[hybrid DFT (HSE06)] silicon substituting for aluminum together with added hydrogen near the amorphous Al2O3/amorphous InGaZnO4 interface, 0.9 Å deep in a-Al2O3, measured from interface 1 (remark: one site in one model; the passivant doesn't stay bonded at the defect; not checked against measurements): dissociation energy for release of a free H atom, defect charge q = +1 in both initial and final states = -0.33 eV, binding energy of H relative to a free H atom (positive if bound), Fermi level at the VBM of amorphous InGaZnO4 = 5.55 eV, binding energy of H relative to a free H atom (positive if bound), Fermi level at midgap of amorphous InGaZnO4 = 4.24 eV, detachment energy of hydrogen as a free atom when the Fermi level lies at the conduction band edge of amorphous InGaZnO4 = 2.93 eV
[hybrid DFT (HSE06)] threefold-coordinated Ge defect (bonded to three Ge) to which H is added, near the interface of GeO2 on (001)-oriented Ge, in the germanium, 0.8 Å away from interface 1 (remark: one site in one model; a lower structure may be missing; not checked against measurements): dissociation energy for release of a free H atom, defect charge q = 0 in both initial and final states = 3.03 eV, BE relative to gas-phase atomic H (E_F − E_V = 0 in Ge, positive = favorable binding) = 3.03 eV, BE relative to gas-phase atomic H (E_F = (E_C + E_V)/2 of Ge, positive = favorable binding) = 2.76 eV, E_b vs. free H atom (E_F = E_C of Ge, positive if bound) = 2.43 eV
[HISS] an N vacancy with added H near the interface of Si3N4 on the polar faces of GaN, 1.5 Å into the amorphous Si3N4 from interface 1, the Ga face, (0001), of GaN against Si3N4 (remark: one site in one model; the defect moves or rebonds away from this site; the passivant doesn't stay bonded at the defect; not checked against measurements): dissociation energy for release of a free H atom, defect charge q = +1 in both initial and final states = 2.12 eV, dissociation energy for release of a free H atom, defect charge q = 0 in both initial and final states = 3.77 eV, energy released on binding a free H atom when E_F lies at the top of the GaN valence band = 4.83 eV, binding energy with respect to free atomic hydrogen for a mid-gap Fermi level in GaN (positive means favourable) = 2.81 eV, energy released on binding a free H atom with the Fermi level at the bottom of the GaN conduction band = 2.09 eV
[DFT (r2SCAN)] O vacancy with added H near the interface of monoclinic HfO2(001) on amorphous SiO2, m-HfO2 side of interface 2, defect-interface separation 0.5 Å (remark: one site in one model; not checked against measurements): dissociation energy for release of a free H atom, defect charge q = 0 in both initial and final states = 2.40 eV, dissociation energy for release of a free H atom, defect charge q = -1 in both initial and final states = 3.51 eV, binding energy (positive if bound) relative to a free H atom (Fermi level at the CBM of monoclinic HfO2) = 3.51 eV
[HSE06+D3(BJ)] O dangling bond (backed by three Hf) with added H near the interface of amorphous HfO2 on monolayer WS2, 1.9 Å deep in a-HfO2, measured from interface 1 (remark: one site in one model; a lower structure may be missing; not checked against measurements): dissociation energy for release of a free H atom, defect charge q = 0 in both initial and final states = 5.25 eV, binding energy of H relative to the free atom (positive = bound), Fermi energy at the valence band edge of monolayer WS2 = 4.61 eV, binding energy of H relative to the free atom (positive = bound), Fermi energy at the gap centre of monolayer WS2 = 3.58 eV, ΔE_b (positive if bound) vs. a free H atom, E_F = E_c of monolayer WS2 = 2.54 eV
[HISS] O vacancy with added H near the Al2O3/Ge(001) interface, 0.4 Å into amorphous Al2O3 from interface 1, the upper Ge(001) face against Al2O3 (remark: one site in one model; includes a wider rearrangement of the stack; not checked against measurements): BE relative to gas-phase atomic H (E_F − E_V = 0 in Ge, positive = favorable binding) = 3.97 eV, BE relative to gas-phase atomic H (E_F = (E_C + E_V)/2 of Ge, positive = favorable binding) = 3.50 eV
[HISS] N_O with an additional H near the a-SiO2/a-InGaZnO4 interface, model 2, 6.4 Å deep in a-InGaZnO4, measured from interface 1 (remark: one site in one model; a nearby site is lower; a lower state of another sort isn't counted; includes a wider rearrangement of the stack; not checked against measurements): dissociation energy for release of a free H atom, defect charge q = +1 in both initial and final states = 3.44 eV
[DFT (r2SCAN)] O vacancy with added H near the HfO2/Si(001) interface, 6.5 Å into amorphous HfO2 from interface 1, the upper Si(001) face against HfO2 (remark: one site in one model; not checked against measurements): dissociation energy for release of a free H atom, defect charge q = +1 in both initial and final states = 3.75 eV, E_b vs. free H atom (E_F = E_C of Si, positive if bound) = 3.75 eV